Calculated properties

compound, symmetry, case, theory, result
ordered Al0.5In0.5N, R-3m, -, MACE-MPA-0 (machine-learned potential), formation enthalpy -0.38 eV/atom
alpha-boron, R-3m, -1% biaxial strain parallel to (0001), PET-OMat-S (machine-learned potential), E_strained − E_unstrained 2.474 meV/atom; mean biaxial stress (tension positive) -5.611 GPa